With ωB97M-V//r2SCAN+rVV10, we obtain for Si2Cl6 adsorbed on a full inhibitor layer of (dimethylamino)trimethylsilane (bound by SiMe3(NMe2) + H* → SiC3H9* + C2H7N; 2.8 per nm²), less one molecule per cell, on amorphous SiO₂ with 4.1 OH/nm² (1.45 nm² supercell) (remark: not checked against measurements; one patch of a glass that a learned potential made; the slab has a lower form) a molecular adsorption energy (negative if bound) of -0.66 eV.